With RPBE on rescaled r2SCAN geometries, we obtain for B trapped at a vacancy of N in V2N [No. 162] (energetically most favorable N site) (remark: not checked against measurements; the lowest interstitial has a host atom off its site, which may take a high barrier to reach; in the undisturbed crystal it would dissolve less, bind to vacancies more strongly and perhaps move faster) a log10 of the vacancy-to-host-atom ratio at which half of the boron is trapped at 100 °C of -25.4, a log10 of the vacancy-to-host-atom ratio at which half of the boron is trapped at 400 °C of -14.2 and a log10 of the vacancy-to-host-atom ratio at which half of the boron is trapped at 800 °C of -9.0.

Calculations on B trapped at a vacancy of C in V2AlC [No. 194] with r2SCAN+rVV10 on rescaled r2SCAN geometries (remark: not checked against measurements) yield a log10 of the vacancy-to-host-atom ratio at which half of the boron is trapped at 100 °C of -49.8, a log10 of the vacancy-to-host-atom ratio at which half of the boron is trapped at 400 °C of -27.5 and a log10 of the vacancy-to-host-atom ratio at which half of the boron is trapped at 800 °C of -17.1.

Calculations on B trapped at a vacancy of Al in ScAl [No. 221] with r2SCAN meta-GGA (remark: not checked against measurements) yield a log10 of the vacancy-to-host-atom ratio at which half of the boron is trapped at 100 °C of -10.3, a log10 of the vacancy-to-host-atom ratio at which half of the boron is trapped at 400 °C of -6.1 and a log10 of the vacancy-to-host-atom ratio at which half of the boron is trapped at 800 °C of -4.2.

With RPBE on rescaled r2SCAN geometries, we obtain for B trapped at a vacancy of Ni in Ni2Si [No. 62] (energetically most favorable Ni site) (remark: not checked against measurements; includes the vacancy's move to another kind of site) a log10 of the vacancy-to-host-atom ratio at which half of the boron is trapped at 100 °C of -8.4, a log10 of the vacancy-to-host-atom ratio at which half of the boron is trapped at 400 °C of -4.9 and a log10 of the vacancy-to-host-atom ratio at which half of the boron is trapped at 800 °C of -3.3.

Calculations on B trapped at a vacancy of Si in TiSi2 [No. 63] (energetically most favorable Si site) with PBEsol on rescaled r2SCAN geometries (remark: not checked against measurements) yield a log10 of the vacancy-to-host-atom ratio at which half of the boron is trapped at 100 °C of -40.0, a log10 of the vacancy-to-host-atom ratio at which half of the boron is trapped at 400 °C of -22.6 and a log10 of the vacancy-to-host-atom ratio at which half of the boron is trapped at 800 °C of -14.6.

Calculations on B trapped at a vacancy of Ta in Ta2C [No. 164] with PBEsol on rescaled r2SCAN geometries (remark: not checked against measurements) yield a log10 of the vacancy-to-host-atom ratio at which half of the boron is trapped at 100 °C of -18.1, a log10 of the vacancy-to-host-atom ratio at which half of the boron is trapped at 400 °C of -10.5 and a log10 of the vacancy-to-host-atom ratio at which half of the boron is trapped at 800 °C of -7.0.